## ZrSi2 (space group Cmcm), F migration by the interstitial mechanism
PBEsol on rescaled r2SCAN geometries results
remark: not checked against measurements
Em in the (010) plane (w/o ZPE): 0.41 eV
migration energy Em within the (010) plane including r2SCAN ZPE: 0.38 eV